Simulation summary

At the r2SCAN+rVV10 level, MgSO4 (I41/amd) shows a formation energy from the elements of -2.13 eV per atom. Experiment gives MgSO4 (Cmcm) a formation enthalpy of -1284.9 kJ/mol, or -2.2195 eV/atom (298 K).

According to DFT-HSE06, neutral antisite Mg on the In sublattice (site 1 of 2) in rhombohedral MgIn2GeO6 (R3) (40-atom host supercell) has a calculated maximum bandgap in the neighbourhood of the Fermi energy of 3.509 eV, a calculated gap between the highest occupied and lowest unoccupied levels of 0.000 eV, a net magnetic moment of the simulation cell (spin only) of 1 Bohr magnetons and a highest spin magnetic moment among all atomic sites of 0.139 Bohr magnetons.

According to DFT (LDA), tetragonal ScCo4Sn2Ge4 (I-42m) has a DOS near E_F (about ±0.4 eV) of 0.538 states/eV per atom.

According to DFT-r2SCAN, cubic Yb3InC (Pm-3m) (remark: doubtful) has a lattice parameter a of 4.888 Å.